tetragonal CsPbBr₃ (cesium lead tribromide) (#127) (+2.4% (001) biaxial strain) was studied in HSE06, where its theoretical band gap equals 2.65 eV.
Within r2SCAN, cubic Ti-Mo-Rh compound Ti₂MoRh (#225) is found to have a volume of 15.1 Å³ per atom.
Within r2SCAN+rVV10, orthorhombic C₂PbSi (#25) (remark: doubtful) is found to have a mean Fermi velocity of 7.142 10⁵ m/s.
Within B3LYP, cubic Cs₂InBiBr₆ (cesium indium bismuth bromide) (#225) (-1% (001) biaxial strain) is found to have a theoretical band gap of 1.65 eV.
Within vdW-DF3-opt2, monoclinic CGe₃Pb₂ (#8) (with the lattice vectors of Sn₂Ge₃C) is found to have a density of states within about 0.2 eV of the Fermi level of 0.117 states/eV per atom.
orthorhombic SrSnS₃ (strontium tin sulfide) (#63) was studied in PBEsol (remark: doubtful: the gap is so narrow that the bands may be inverted), where its mean electron effective mass equals 0.11 electron masses.
Within PBEsol, trigonal BaFeIrO₆ (barium iron iridium oxide) (#149) (P = 1.5 GPa) is found to have a net magnetic moment of 0.12 μB per atom.
Within GLLB-SC, Mg2SnSiAs4 (I-4) (+2% biaxial strain in the (100) plane, other dimensions held) is found to have a hole mass (harmonic mean over directions) of 0.282 m_e.